1. Sr₂Au₄InAl₃ [P4̄m2]: r²SCAN CIELAB lightness 88, color coordinate a* -5, b* 4, CIELAB chroma 6
2. Hf₄AlGe [P4/mcc]: r²SCAN CIELAB lightness 73, color coordinate a* -2, b* -2, CIELAB chroma 3
3. Ba₂Mg₃InGe₄ [P4̄m2]: r²SCAN CIELAB lightness 74, color coordinate a* -1, b* -8, CIELAB chroma 9
4. EuAuIn₄ [Cmcm]: r²SCAN CIELAB lightness 86, color coordinate a* 1, b* 1, CIELAB chroma 2
5. Ca₆Al₂Sb [Immm]: r²SCAN CIELAB lightness 74, color coordinate a* -1, b* -3, CIELAB chroma 3
6. MgHfPdAu [F4̄3m]: r²SCAN CIELAB lightness 72, color coordinate a* 5, b* 10, CIELAB chroma 11
7. GeTe [P3m1]: r2SCAN+rVV10 CIELAB lightness 68, color coordinate a* 1, b* -6, CIELAB chroma 6
8. BaMgAlSi₂ [I4̄m2]: r²SCAN CIELAB lightness 75, color coordinate a* 0.00, b* -4, CIELAB chroma 5
9. Ca4NiGa3 [Pmm2]: r²SCAN CIELAB lightness 78, color coordinate a* 5, b* 3, CIELAB chroma 6
10. Ca₄ScHf₃As₈ [R3̄m]: r²SCAN CIELAB lightness 71, color coordinate a* -4, b* 13, CIELAB chroma 13
11. YGa [Cmcm]: r²SCAN CIELAB lightness 72, color coordinate a* 0.00, b* 6, CIELAB chroma 6
12. CaRh₅As₂ [Immm]: r²SCAN CIELAB lightness 80, color coordinate a* -2, b* 3, CIELAB chroma 3
13. BaAuGe₂ [Cmcm]: r²SCAN CIELAB lightness 73, color coordinate a* 2, b* 0.00, CIELAB chroma 2
14. Y₃RhIn₃Sn₂ [P6̄2m]: r²SCAN CIELAB lightness 77, color coordinate a* -4, b* 1, CIELAB chroma 4
15. HfTeSe [P2₁/m]: r2SCAN+rVV10 CIELAB lightness 74, color coordinate a* -5, b* 21, CIELAB chroma 21
16. Sc₂HfNi₃ [Cmmm]: r²SCAN CIELAB lightness 67, color coordinate a* 0.00, b* -3, CIELAB chroma 3
17. cubic perovskite BaPbO₃: r²SCAN CIELAB lightness 46, color coordinate a* 0.00, b* 0.00, CIELAB chroma 0.00
18. ZrMoP [P6̄2m]: r²SCAN CIELAB lightness 78, color coordinate a* -2, b* 2, CIELAB chroma 2
19. HfZrSbAs [P6₃mc]: r²SCAN CIELAB lightness 73, color coordinate a* 0.00, b* 0.00, CIELAB chroma 0.00
20. CaScGe₂ [Amm2]: r²SCAN CIELAB lightness 70, color coordinate a* -1, b* -5, CIELAB chroma 6
21. Sc2Pd5Ag [Pbam]: r²SCAN CIELAB lightness 82, color coordinate a* -2, b* -6, CIELAB chroma 6
22. Sr2MgPt3Ga4 [P-4m2]: r²SCAN CIELAB lightness 83, color coordinate a* 1, b* 7, CIELAB chroma 7
23. In₆SnBi₂ [Amm2]: r2SCAN+rVV10 CIELAB lightness 90, color coordinate a* 0.00, b* 0.00, CIELAB chroma 0.00
24. HfV₂B₄ [Immm]: r²SCAN CIELAB lightness 77, color coordinate a* 1, b* 4, CIELAB chroma 4